Calculated properties

formula & symmetry & system & theory & result \\
\hline
molybdenum selenide MoSe₂ & - & 2D form & DFT-LDA & ionization energy 5.4 eV \\
Sc-Ag-Mg compound ScAg₂Mg & Fm3̄m, no. 225 & - & WC & near-Fermi-level density of states (DOS, window half-width ≈ 0.2 eV) 0.673 states/eV per atom; average band velocity magnitude at E_F 5.217 10⁵ m/s \\